DFT results

Compound & Symmetry & Case & Functional & Remark & Result & lab value \\
\hline
lithium monoarsenide & P2$_{1}$/c & (100) facet, slab thickness = 10.2 Å & PBEsol & - & E$_{surf}$ 0.29 J m-2 & - \\
rhombohedral KNbO3 & R3m & - & HSE06 & - & calculated widest gap in the density of states around E$_{F}$ 3.677 eV; calculated energy separation between the highest filled and lowest empty states 3.677 eV & - \\
Pb2GeBr6 & P-31m & - & LDA & - & mean high-frequency relative permittivity 5.282; isotropically averaged refractive index n(λ → ∞) 2.298 & - \\
yttrium tin telluride Y$_{4}$SnTe$_{4}$ & C2/m & - & PBEsol & - & D(E) averaged from about 0.4 eV below to about 0.4 eV above E$_{F}$ 0.187 states/eV per atom; modulus of rigidity (Hill average) 25.41 GPa; Hill-averaged Young's modulus 62.66 GPa; ν$_{VRH}$ 0.233 & - \\
TaGe2 & P3212 & Sb substituting for Ge, 1 in 18 & PET-MAD-S 1.6 (machine-learned potential) & - & substitution energy E$_{sub}$ 1.06 eV & - \\
delafossite CuLaO$_{2}$ & - & $\mathrm{Eu_{La}}$ center, 12.5% Eu doping & PBEsol & - & cell length a 3.804 Å; unit-cell parameter c 16.75 Å; average distance from the impurity site to the 6 nearest atoms 2.376 Å; relative change in volume per atom -1.053 % & - \\
Ga$_{6}$SSe$_{5}$ & Cm & - & HSE06+D3(BJ) & doubtful & electron band mass 0.17 m0 & - \\
WB2 & R-3m & - & vdW-DF3-opt2 & - & D(E) averaged from about 0.2 eV below to about 0.2 eV above E$_{F}$ 0.301 states/eV per atom & - \\
ordered GaP$_{0.4}$As$_{0.2}$Sb$_{0.4}$ & C2 & neutral $\mathrm{H_{i}}$ center, periodic cell with 30 atoms & PBEsol & - & calculated widest gap in the density of states around E$_{F}$ 0.242 eV; calculated energy separation between the highest filled and lowest empty states 0.000 eV & - \\
Cu3Au-type Ir$_{3}$Nb & - & (311) facet, slab thickness = 7.0 Å & SCAN+rVV10 & doubtful: it includes the strain energy of another functional's geometry & E$_{surf}$ 3.92 J m-2 & - \\
zinc telluride & Pmmn & (010) facet, slab thickness = 19.8 Å & BEEF-vdW & - & electron affinity 4.05 eV & ZnTe (cubic, F-43m): electron affinity = 3.53 eV (298 K) \\
gallium(II) selenide & P$\bar{6}$m2 & $\mathrm{B_{Se}}$ center (site 1 of 2), substituted fraction x = 1/16 & r2SCAN+D3(BJ) & doubtful & total spin magnetic moment of the cell 1 μB & - \\